Task: estimate the GFN1-xTB (tight binding) result for In3GaAlP5 (Cm).
Answer: lowest Γ-point phonon frequency excluding acoustic modes (imaginary reported as negative) 52.61 cm^-1

Q: What does optB88-vdW give for Rb4CsH5 (R-3m)?
A: The calculated energy band gap is 2.3 eV.

Q: What does r²SCAN give for B2PSb (R3m) (+4.5% biaxial strain in the (0001) plane)?
A: The V/N is 16 Å3/atom.

Task: estimate the PBEsol result for Ca2AsP3N8 (P1).
Answer: average ε∞ 4.684 and zero-frequency electronic refractive index (directional average) 2.164